Simulation summary

[DFT-PBEsol] AlCuNi (Cmcm), (010) plane strained biaxially by +2.4%: DOS within ~0.2 eV of E_F = 0.310 states/eV per atom, strain energy per atom = 11.25 meV/atom, avg. in-plane stress (+ = tension) = 6.046 GPa
[DFT (r2SCAN)] Pb3Sn3Si2 (P3m1): DOS within ~0.2 eV of E_F = 0.194 states/eV per atom
[vdW-DF2] TiSi2S6 (P-31m): DOS within ~0.2 eV of E_F = 0.185 states/eV per atom, Voigt–Reuss–Hill shear modulus = 49.02 GPa, Young's modulus (Voigt–Reuss–Hill average) = 123.2 GPa, C11 = 154.1 GPa, C12 = 55.94 GPa, C13 = 52.13 GPa
[DFT (LDA)] Hf4SeS (P-6m2): DOS within ~0.2 eV of E_F = 0.424 states/eV per atom
[DFT-PBEsol] ZrHf2C2 (R-3m): DOS within ~0.2 eV of E_F = 0.448 states/eV per atom, Voigt–Reuss–Hill shear modulus = 80.33 GPa, Young's modulus (Voigt–Reuss–Hill average) = 206.8 GPa, C11 = 375.4 GPa, C12 = 81.56 GPa, C13 = 63.59 GPa
[DFT-PBEsol] BaCuZnSn (R3m): DOS within ~0.2 eV of E_F = 0.595 states/eV per atom, avg. Fermi velocity v_F = 4.506 10⁵ m/s, Voigt–Reuss–Hill shear modulus = 17.64 GPa, Young's modulus (Voigt–Reuss–Hill average) = 46.99 GPa, C11 = 86.90 GPa, C12 = 50.46 GPa
[r²SCAN+rVV10] FeMgF6 (R-3), (0001) plane strained biaxially by +2.4%: DOS within ~0.2 eV of E_F = 0.616 states/eV per atom, spin polarization near E_F = 100 %, maximum atom-resolved spin moment = 3.389 Bohr magnetons, strain energy per atom = 1.303 meV/atom, avg. in-plane stress (+ = tension) = 0.825 GPa
[DFT (r2SCAN)] CuY4La (P4/mmm), lattice parameters set to LaY4Ag values: DOS within ~0.2 eV of E_F = 1.597 states/eV per atom, orientationally averaged unscreened plasma frequency = 3.237 eV, intraband plasma frequency ω_p (E ∥ ab) = 3.584 eV, bare c-axis plasma frequency ω_p,c = 2.396 eV, ρ_0λ averaged over transport directions = 13.87 10⁻¹⁶ Ω m², ρ_0λ within the basal plane = 12.36 10⁻¹⁶ Ω m²
[hybrid DFT (HSE06)] AgInSb2 (Pmm2) (remark: doubtful: it relaxed to a cell whose proportions differ from the given one's by over 8%): DOS within ~0.2 eV of E_F = 0.399 states/eV per atom, avg. Fermi velocity v_F = 8.990 10⁵ m/s
[hybrid DFT (HSE06)] ruthenium monoboride (RuB) (P6_3/mmc): DOS within ~0.2 eV of E_F = 0.543 states/eV per atom, avg. Fermi velocity v_F = 5.225 10⁵ m/s
[hybrid DFT (HSE06)] SnIn (P-1): DOS within ~0.2 eV of E_F = 0.434 states/eV per atom, avg. Fermi velocity v_F = 13.79 10⁵ m/s
[LDA (VWN)] AlV3 (Cmmm): DOS within ~0.2 eV of E_F = 1.244 states/eV per atom, avg. Fermi velocity v_F = 2.729 10⁵ m/s